Computed values

- chromium ditelluride (space group P-3m1, No. 164): r2SCAN+rVV10 exfoliation energy 27.5 meV/Å^2, energy per atom required to isolate a layer from the bulk 117 meV per atom, rigid-layer exfoliation energy 34.8 meV/Å^2, monolayer density of states at the Fermi level 0.39 per eV per atom, monolayer work function 5.54 eV